Calculated properties

CdPb5O6, sheet, on the lattice of CdSn5O6
functional: HSE06
remark: doubtful
VBM depth below vacuum: 5.2 eV

MgSnSSe, ultrathin sheet, +0.75% equibiaxial in-plane strain
functional: HSE06
remark: doubtful
VBM depth below vacuum: 6.2 eV

USbAsO6, sheet
functional: MGGAC
remark: doubtful
VBM depth below vacuum: 7.0 eV

WMoS3Se, sheet
functional: WC
remark: doubtful
VBM depth below vacuum: 5.9 eV

zinc dichloride, ultrathin sheet, +1.5% equibiaxial in-plane strain
functional: r2SCAN
VBM depth below vacuum: 8.3 eV

ScSbSe3, sheet, -0.8% biaxial strain in its plane
functional: PBEsol
remark: doubtful
VBM depth below vacuum: 6.2 eV

PbFI, sheet, +1% uniaxial strain in its plane, at right angles to a shortest lattice vector
functional: LDA
VBM depth below vacuum: 6.7 eV

ordered GeSe$_{0.5}$Te$_{0.5}$, ultrathin sheet, +1.5% equibiaxial in-plane strain
functional: PBEsol
remark: doubtful
VBM depth below vacuum: 4.4 eV

ordered SnSe$_{0.75}$Te$_{0.25}$, ultrathin sheet, +2.25% equibiaxial in-plane strain
functional: SCAN+rVV10
VBM depth below vacuum: 4.8 eV

yttrium(III) iodide, ultrathin sheet, at the lattice parameters of NpI$_{3}$
functional: r2SCAN
VBM depth below vacuum: 6.1 eV

cadmium(II) iodide, ultrathin sheet
functional: r2SCAN
VBM depth below vacuum: 6.7 eV

InSiTe3, sheet, +3% biaxial strain in its plane
functional: HSEsol
VBM depth below vacuum: 5.9 eV

BiInSnTe$_{4}$, ultrathin sheet, uniaxially strained by +3% along a shortest lattice vector
functional: PBEsol
remark: doubtful
VBM depth below vacuum: 5.1 eV

americium(III) oxybromide, ultrathin sheet, +1.5% equibiaxial in-plane strain
functional: LDA+U+SOC
VBM depth below vacuum: 6.4 eV

As$_{5}$P, ultrathin sheet, +0.75% equibiaxial in-plane strain
functional: LDA
remark: doubtful
VBM depth below vacuum: 4.3 eV

bismuthyl iodide, ultrathin sheet, +1.5% equibiaxial in-plane strain
functional: LDA
VBM depth below vacuum: 6.6 eV